DFT results

- (1 1 0)-oriented MnAuCuAl surface (space group F-43m, No. 216), 4.3 Å thin film: PBEsol+SOC surface energy 1.44 J/m2
- (0 0 1)-oriented NaAsS2 surface (space group C2/c, No. 15), 8.2 Å thin film: PBEsol surface energy 0.20 J/m2
- Cs4Cl3Br (space group I4/mmm), (100) surface, 10.5 Å film: PBEsol+D3 (remark: doubtful: it includes the strain energy of another functional's geometry) surface energy 0.19 J/m2
- (0001)-oriented TaCo3 surface (space group P6_3/mmc, No. 194), 6.2 Å thin film: EAM (force field) surface energy 2.01 J/m2
- La2Ag2O5 (space group C2/m), (100) surface, 12.3 Å film: r2SCAN+D3(BJ) surface energy 0.86 J/m2
- BaCu2Al (space group Pmmn), (010) surface, 6.9 Å film: PET-MAD-S 1.6 (machine-learned potential) surface energy 0.98 J/m2
- (0 1 0)-oriented LaYCo2 surface (space group Amm2, No. 38), 4.0 Å thin film: PBEsol surface energy 1.23 J/m2
- (1 1 0)-oriented Mg2TaN3 surface (space group C2/c, No. 15), 14.9 Å thin film: r2SCAN surface energy 1.61 J/m2
- ZrTiSiGe (space group Pm), (010) surface, 16.6 Å film: PET-OMat-S (machine-learned potential) surface energy 1.56 J/m2
- (1 1 0)-oriented Fe2Pd3Au surface (space group P4/mmm, No. 123), 3.9 Å thin film: EAM (force field) surface energy 1.57 J/m2
- (1 0 0)-oriented YIr3 surface (space group C2/m, No. 12), 8.6 Å thin film: r2SCAN surface energy 2.09 J/m2
- (3 1 1)-oriented Ra2Si surface (space group Fm-3m, No. 225), 9.7 Å thin film: PBEsol surface energy 0.40 J/m2
- (0 1 0)-oriented FePtCu surface (space group Imm2, No. 44), 9.1 Å thin film: MACE-MPA-0 (machine-learned potential) surface energy 1.78 J/m2
- (11-20)-oriented LaYGa2Al2 surface (space group P-3m1, No. 164), 8.6 Å thin film: r2SCAN surface energy 1.31 J/m2
- (10-10)-oriented Mo3Co3Al2 surface (space group R32, No. 155), 4.0 Å thin film: HSE12s (remark: doubtful: it includes the strain energy of another functional's geometry) surface energy 2.36 J/m2
- (0 0 1)-oriented FeCo6Ni5 surface (space group Immm, No. 71), 5.2 Å thin film: MEAM (force field) surface energy 2.02 J/m2
- (0 1 0)-oriented Zr5C4N surface (space group Immm, No. 71), 7.0 Å thin film: SG4 (remark: doubtful: it includes the strain energy of another functional's geometry) surface energy 1.83 J/m2
- (1 0 0)-oriented SrCuSeF surface (space group P4/nmm, No. 129), 4.0 Å thin film: SevenNet-0 (machine-learned potential) surface energy 0.40 J/m2
- (11-20)-oriented IrCo2Pt surface (space group R-3m, No. 166), 4.0 Å thin film: HSE06 (remark: doubtful: it includes the strain energy of another functional's geometry) surface energy 2.14 J/m2
- (11-20)-oriented BaGa2Ge2 surface (space group P-3m1, No. 164), 10.8 Å thin film: LDA surface energy 0.67 J/m2
- (1 0 0)-oriented LaRuIrGa2 surface (space group I-4m2, No. 119), 6.5 Å thin film: vdW-DF-cx (remark: doubtful: it includes the strain energy of another functional's geometry) surface energy 2.00 J/m2
- Nb2WMo6 (space group C2/m), (110) surface, 8.4 Å film: r2SCAN surface energy 3.30 J/m2
- (1 1 0)-oriented V3Ni2 surface (space group I4/mmm, No. 139), 5.3 Å thin film: BLYP (remark: doubtful: it includes the strain energy of another functional's geometry) surface energy 2.22 J/m2
- (1 1 0)-oriented CdGeN2 surface (space group I-42d, No. 122), 5.2 Å thin film: PBEsol surface energy 1.59 J/m2